First-principles data

clean TiN(100) vs. a-SiO2 with 4.1 OH/nm², initial uptake of W(CO)6 after the inhibitor butanethiol (100 Pa; a layer with a one-molecule gap in each cell wherever it stays), precursor gas at 10 Pa | transition-state theory on r²SCAN+rVV10 (no better than guessing on published processes) (remark: this method missed its lab check on sticking probabilities; first steps on ideal surfaces, not a film's selectivity; one patch of a glass that a learned potential made; the limits are for a further step that takes 1 s or no time; the slab has a lower form; this approach missed its lab check on selectivity; uptake on TiN(100) may be too high) | lower limit of lg(r_TiN(100)/r_SiO2) at 350 °C: -16.6 | upper limit of the base-10 logarithm of the uptake rate on TiN(100) relative to SiO2 at 350 °C: -15.4